At the r²SCAN+rVV10 level, C24H30Cd2N2O10 (#2) shows an elastic constant (C44) of 8.0 GPa, an elastic constant (C55) of 9.6 GPa, an elastic constant (C66) of 11.4 GPa, an elastic constant (C14) of -2.5 GPa, an elastic constant (C15) of -4.3 GPa and an elastic constant (C16) of 1.3 GPa.
According to r²SCAN+rVV10, C22H24N2O8 (#2) has an elastic constant (C24) of 0.8 GPa, an elastic constant (C25) of 3.6 GPa, an elastic constant (C26) of 2.0 GPa, an elastic constant (C34) of 0.1 GPa, an elastic constant (C35) of -26.6 GPa and an elastic constant (C36) of 1.9 GPa.
At the DFT-r2SCAN level, Cu3 La2 Ru1 (#8) shows an elastic constant (C46) of -2.2 GPa.
According to r²SCAN+U, F6 Rb1 W1 (#2) has an elastic constant (C45) of 2.4 GPa, an elastic constant (C46) of 1.4 GPa and an elastic constant (C56) of 1.5 GPa.
At the DFT-r2SCAN level, In2 Ti3 V1 (#164) shows an elastic constant (C11) of 157 GPa, an elastic constant (C12) of 55.1 GPa, an elastic constant (C13) of 63.1 GPa, an elastic constant (C33) of 214 GPa, an elastic constant (C44) of 42.3 GPa and an elastic constant (C14) of 21.7 GPa.
According to DFT-r2SCAN, K7(P6O18)(NO3)·H2O (#1) has an elastic constant (C44) of 14.8 GPa, an elastic constant (C55) of 14.4 GPa, an elastic constant (C66) of 14.8 GPa, an elastic constant (C14) of 4.6 GPa, an elastic constant (C15) of -4.9 GPa and an elastic constant (C16) of 0.6 GPa.
At the DFT-r2SCAN level, Sr2B5O9(OH)·H2O (#1) shows an elastic constant (C24) of 0.5 GPa, an elastic constant (C25) of 2.2 GPa, an elastic constant (C26) of 5.1 GPa, an elastic constant (C34) of 17.6 GPa, an elastic constant (C35) of 9.0 GPa and an elastic constant (C36) of 6.9 GPa.
At the r²SCAN+rVV10 level, Ca2 Ni1 (#62) shows an elastic constant (C44) of 6.7 GPa, an elastic constant (C55) of 15.3 GPa and an elastic constant (C66) of 22.7 GPa.
According to DFT-r2SCAN, HfNbSi2 (Pmc21) has an elastic constant (C11) of 270 GPa, an elastic constant (C12) of 111 GPa, an elastic constant (C13) of 135 GPa, an elastic constant (C22) of 360 GPa, an elastic constant (C23) of 104 GPa and an elastic constant (C33) of 268 GPa.
According to DFT-r2SCAN, La1 Ni1 Zn3 (#63) has an elastic constant (C44) of 21.1 GPa, an elastic constant (C55) of 34.7 GPa and an elastic constant (C66) of 28.9 GPa.
At the r²SCAN+U+rVV10 level, C6H10BaNiO11 (#9) shows an elastic constant (C46) of 0.7 GPa.
At the DFT-r2SCAN level, Al11 Ca1 Nb1 (#12) shows an elastic constant (C11) of 166 GPa, an elastic constant (C12) of 44.1 GPa, an elastic constant (C13) of 45.8 GPa, an elastic constant (C22) of 163 GPa, an elastic constant (C23) of 61.3 GPa and an elastic constant (C33) of 149 GPa.
At the DFT-r2SCAN level, Ir1 O6 Pd1 Sr2 (#12) shows an elastic constant (C44) of 81.1 GPa, an elastic constant (C55) of 24.2 GPa, an elastic constant (C66) of 16.7 GPa, an elastic constant (C15) of -2.8 GPa, an elastic constant (C25) of 6.3 GPa and an elastic constant (C35) of 31.8 GPa.
At the DFT-r2SCAN level, Fe2 Ga5 Ti4 (#10) shows an elastic constant (C46) of 1.6 GPa.
At the DFT-r2SCAN level, NiIr (C2/m) shows an elastic constant (C11) of 393 GPa, an elastic constant (C12) of 196 GPa, an elastic constant (C13) of 206 GPa, an elastic constant (C22) of 437 GPa, an elastic constant (C23) of 205 GPa and an elastic constant (C33) of 397 GPa.
At the r²SCAN+rVV10 level, CsHo2Ag3Te5 (Cmcm) shows an elastic constant (C44) of 20.4 GPa, an elastic constant (C55) of 18.6 GPa and an elastic constant (C66) of 18.3 GPa.
According to DFT-r2SCAN, Mo2 Ta1 V6 (#12) has an elastic constant (C44) of 36.3 GPa, an elastic constant (C55) of 53.2 GPa, an elastic constant (C66) of 38.9 GPa, an elastic constant (C15) of 26.9 GPa, an elastic constant (C25) of 2.3 GPa and an elastic constant (C35) of -21.4 GPa.
According to DFT-r2SCAN, Sc2CoNi2 (Immm) has an elastic constant (C44) of 8.2 GPa, an elastic constant (C55) of 2.2 GPa and an elastic constant (C66) of 66.3 GPa.
According to DFT-r2SCAN, Au1 Rh5 Sc6 (#65) has an elastic constant (C11) of 205 GPa, an elastic constant (C12) of 95.9 GPa, an elastic constant (C13) of 126 GPa, an elastic constant (C22) of 208 GPa, an elastic constant (C23) of 123 GPa and an elastic constant (C33) of 188 GPa.
According to DFT-r2SCAN, Cr1 Eu1 O4 (#141) has an elastic constant (C11) of 171 GPa, an elastic constant (C12) of 24.4 GPa, an elastic constant (C13) of 56.0 GPa, an elastic constant (C33) of 223 GPa, an elastic constant (C44) of 37.8 GPa and an elastic constant (C66) of 7.2 GPa.
According to r²SCAN+rVV10, Zr3Te4 (C2/m) has an elastic constant (C46) of 8.9 GPa.
According to DFT-r2SCAN, Ga2 Ru1 Sr1 (#166) has an elastic constant (C11) of 169 GPa, an elastic constant (C12) of 73.5 GPa, an elastic constant (C13) of 29.5 GPa, an elastic constant (C33) of 105 GPa, an elastic constant (C44) of 27.9 GPa and an elastic constant (C14) of 20.2 GPa.
According to DFT-r2SCAN, Au4 La3 Y3 (#38) (remark: elastically unstable) has an elastic constant (C11) of 88.1 GPa, an elastic constant (C12) of 53.4 GPa, an elastic constant (C13) of 52.4 GPa, an elastic constant (C22) of 97.2 GPa, an elastic constant (C23) of 53.5 GPa and an elastic constant (C33) of 89.5 GPa.
At the DFT-r2SCAN level, Bi1 Ir1 S2 (#166) shows an elastic constant (C11) of 164 GPa, an elastic constant (C12) of 71.3 GPa, an elastic constant (C13) of 52.1 GPa, an elastic constant (C33) of 193 GPa, an elastic constant (C44) of 8.4 GPa and an elastic constant (C14) of -0.5 GPa.
At the DFT-r2SCAN level, BaAsF5 (P-1) shows an elastic constant (C45) of 2.6 GPa, an elastic constant (C46) of 1.6 GPa and an elastic constant (C56) of 3.4 GPa.
At the DFT-r2SCAN level, Au1 Ga3 Sr1 (#63) shows an elastic constant (C44) of 32.9 GPa, an elastic constant (C55) of 45.3 GPa and an elastic constant (C66) of 39.3 GPa.
At the r²SCAN+U+rVV10 level, Cs6Fe2O5 (Cm) shows an elastic constant (C46) of 7.8 GPa.
At the DFT-r2SCAN level, P2 Y1 Zn2 (#164) shows an elastic constant (C11) of 138 GPa, an elastic constant (C12) of 57.6 GPa, an elastic constant (C13) of 69.4 GPa, an elastic constant (C33) of 147 GPa, an elastic constant (C44) of 50.0 GPa and an elastic constant (C14) of 13.6 GPa.
At the DFT-r2SCAN level, La2Zn7In (P-4m2) shows an elastic constant (C11) of 131 GPa, an elastic constant (C12) of 30.7 GPa, an elastic constant (C13) of 59.9 GPa, an elastic constant (C33) of 105 GPa, an elastic constant (C44) of 49.6 GPa and an elastic constant (C66) of 31.2 GPa.
According to DFT-r2SCAN, N2 O3 Zr3 (#8) has an elastic constant (C11) of 318 GPa, an elastic constant (C12) of 148 GPa, an elastic constant (C13) of 107 GPa, an elastic constant (C22) of 305 GPa, an elastic constant (C23) of 123 GPa and an elastic constant (C33) of 317 GPa.
According to DFT-r2SCAN, Al9 Ir2 Y1 (#141) has an elastic constant (C11) of 208 GPa, an elastic constant (C12) of 79.4 GPa, an elastic constant (C13) of 89.8 GPa, an elastic constant (C33) of 209 GPa, an elastic constant (C44) of 45.2 GPa and an elastic constant (C66) of 56.2 GPa.
At the r²SCAN+U level, MnV2O6 (C2/m) shows an elastic constant (C44) of 50.7 GPa, an elastic constant (C55) of 28.6 GPa, an elastic constant (C66) of 24.2 GPa, an elastic constant (C15) of -23.6 GPa, an elastic constant (C25) of 11.6 GPa and an elastic constant (C35) of -27.6 GPa.